r2SCAN+rVV10 gives C₁₂H₁₂BiI₃N₂ (P-1, triclinic) an energy of formation of -0.10 eV/atom. r2SCAN+rVV10 predicts that GeS₂Te₃Y₆ (C2/m, monoclinic) has an energy of formation of -1.79 eV/atom. r2SCAN+U gives CeCl₆Pu (P-6, hexagonal) an energy of formation of -2.58 eV/atom. r2SCAN predicts that MgRh₃Sb₃V₂ (Cc, monoclinic) has an energy of formation of -0.56 eV/atom. r2SCAN gives F₅Lu₃O₂ (Pnma, orthorhombic) an energy of formation of -4.26 eV/atom. r2SCAN gives CuF₆KRu (C2, monoclinic) an energy of formation of -2.14 eV/atom. r2SCAN+rVV10 gives Rb2OsOCl5 (I4mm) an energy of formation of -1.49 eV/atom. r2SCAN predicts that Ge₂Rh₃Y (P6₃/mmc, hexagonal) has an energy of formation of -0.85 eV/atom. r2SCAN predicts that IrPd₃Pt₄ (I4/mmm, tetragonal) has an energy of formation of 0.01 eV/atom. r2SCAN predicts that BaCaPt2Ga4 (Amm2) has an energy of formation of -0.77 eV/atom. r2SCAN gives Ag₆Ca₂Ga₃ (P-62m, hexagonal) an energy of formation of -0.21 eV/atom. r2SCAN+rVV10 predicts that Bi₈Rh₃Y₄ (P-4m2, tetragonal) has an energy of formation of -0.64 eV/atom.